MgCd2Cl6 (space group C2/m), sheet, 3 layers / DFT (LDA) / E_vac − E_VBM 8.07 eV
orthorhombic perovskite ScAlO3 (100) surface, 10.4 Å film / DFT-r2SCAN / E_vac − E_VBM 6.74 eV
MgSi2O5 (001) surface (space group Cmcm), 9.6 Å film / r2SCAN+D3(BJ)-ATM / E_vac − E_VBM 7.60 eV
InRhO3 perovskite (001) surface, 5.3 Å film / DFT-HSE06 / E_vac − E_VBM 6.27 eV
KBaSb (11-20) surface (space group P6_3/mmc), 6.0 Å film / DFT-HSE06 / E_vac − E_VBM 2.66 eV
SrAlSiH (space group P3m1), (11-20) surface, 16.8 Å film / HLE17 / E_vac − E_VBM 4.77 eV
In2O3 (001) surface (space group C2/m), 19.8 Å film / DFT (LDA) / E_vac − E_VBM 6.74 eV; vs measured: In2O3 (Ia-3): ionisation energy = 8.15 eV
Cd2ZnS2Te (space group Imm2), (100) surface, 4.1 Å film / r2SCAN+D4 / E_vac − E_VBM 5.72 eV
BaZnO2 (010) surface (space group Pna2_1), 11.0 Å film / DFT-HSE06 / E_vac − E_VBM 4.51 eV
BaBiBO4 (space group C2/m), (110) surface, 9.5 Å film / DFT-HSE06 / E_vac − E_VBM 6.07 eV
La3NPSb (space group P21/m), (001) surface, 9.2 Å film / DFT-r2SCAN / E_vac − E_VBM 2.89 eV
BiF2Cl, (001) thin film, about 14 Å thick (on the ordered crystal's own axes), with H for the outermost F / MS-B86bl / E_vac − E_VBM 5.85 eV
Fe2P2O7, (010) thin film, about 12 Å thick, with Cr for the outermost Fe / DFT-r2SCAN / E_vac − E_VBM 4.00 eV
Cd2OS (110) surface (space group Cmc2_1), 3.5 Å film / DFT-r2SCAN / E_vac − E_VBM 6.07 eV
GaB3N3P (11-20) surface (space group P3m1), 7.2 Å film / rev-vdW-DF2 / E_vac − E_VBM 4.90 eV
LiF2H (10-10) surface (space group R-3m), 5.2 Å film / DFT-HSE06 / E_vac − E_VBM 10.10 eV
InAsS3, nanosheet / HSEsol / E_vac − E_VBM 6.09 eV
Nb2Sn3S7Se3 (space group Cm), sheet, 2 layers / HISS (remark: doubtful: this k-mesh is coarse for a metal) / E_vac − E_VBM 5.92 eV
ordered PbS0.5Te0.5 (11-20) surface (space group R3m), 12.8 Å film / DFT-HSE06 / E_vac − E_VBM 4.95 eV
MgSO4 (110) surface (space group I4_1/amd), 4.7 Å film / DFT-r2SCAN / E_vac − E_VBM 8.30 eV
matlockite-type GdOCl (100) surface, 9.7 Å film / DFT-PBEsol / E_vac − E_VBM 5.65 eV
RhPoBr (space group C2/m), nanosheet, 3 layers / r2SCAN+D3(BJ) / E_vac − E_VBM 5.01 eV
SnPt3S8, nanosheet / HSE03+SOC / E_vac − E_VBM 6.67 eV
AlSiO3 (10-10) surface (space group P-31m), 16.4 Å film / HISS / E_vac − E_VBM 7.22 eV
Fr3OI (10-10) surface (space group P6_3/mmc), 21.1 Å film / DFT-r2SCAN / E_vac − E_VBM 3.27 eV
BaH4O2Br2 (001) surface (space group C2/c), 7.6 Å film / r2SCAN+D3(BJ)-ATM / E_vac − E_VBM 6.76 eV
AgPbSeF (space group P4/nmm), (100) surface, 12.3 Å film / MS1 / E_vac − E_VBM 4.82 eV
CaHfO3 (10-11) surface (space group R-3), 9.1 Å film / OFR2 / E_vac − E_VBM 5.03 eV
Ga4BAs4Sb (11-20) surface (space group R3m), 3.9 Å film / BEEF-vdW / E_vac − E_VBM 5.48 eV
USb2O6 (space group C2/m), sheet, 2 layers / rVV10 / E_vac − E_VBM 6.21 eV
AlCl3 (space group R-3), nanosheet, 2 layers / r2SCAN+D3(BJ) / E_vac − E_VBM 8.28 eV
YTlGeBr6 (space group P312), (11-20) surface, 14.4 Å film / DFT-r2SCAN / E_vac − E_VBM 6.74 eV